Calculated properties

- tetragonal V2MnB2 (P4/mbm): DFT (r2SCAN) DOS at EF 0.57 per eV per atom
- monoclinic Ag6Au5Sb (C2/m): DFT (r2SCAN) DOS at EF 0.30 per eV per atom
- rhombohedral Sc2PTe (R-3m): DFT (r2SCAN) DOS at EF 0.45 per eV per atom
- Au8ZnAl2 (C2/m): DFT (r2SCAN) DOS at EF 0.19 per eV per atom
- tetragonal Au5InSb (P4/mmm): DFT (r2SCAN) DOS at EF 0.32 per eV per atom
- tetragonal Ag5CuCl8 (I-4): r2SCAN+U+rVV10 DOS at EF 0.51 per eV per atom
- Ti3Mn2Ga6 (Pmmn): DFT (r2SCAN) DOS at EF 0.50 per eV per atom
- Ba4Ir3O10 (Cmce): DFT (r2SCAN) DOS at EF 0.069 per eV per atom
- hexagonal Ti6AlSn (P-6m2): DFT (r2SCAN) DOS at EF 0.67 per eV per atom
- cubic Ba2Ru3O9 (I23): DFT (r2SCAN) DOS at EF 0.12 per eV per atom
- Sc2MnNiGa4 (Amm2): DFT (r2SCAN) DOS at EF 0.31 per eV per atom
- hexagonal Ti3Pd2Sn3 (P-62m): DFT (r2SCAN) DOS at EF 0.51 per eV per atom
- rhombohedral CaLa2Al9 (R-3m): DFT (r2SCAN) DOS at EF 0.51 per eV per atom
- hexagonal SrNiCu (P-6m2): DFT (r2SCAN) DOS at EF 0.51 per eV per atom
- Mg2HfIn4 (Cmmm): DFT (r2SCAN) DOS at EF 0.36 per eV per atom
- ZrTiCu2 (Fm-3m): DFT (r2SCAN) DOS at EF 0.51 per eV per atom